[r²SCAN+rVV10 shifted to the HSE06 gap] trigonal HgInSeI [P3m1, No. 156]: refractive index at long wavelengths = 2.68, electronic permittivity = 7.21, refractive index at 589 nm = 2.99, birefringence at long wavelengths = 0.307, birefringence at 589 nm = 0.407, onset of direct absorption at 1 per μm = 1.48 eV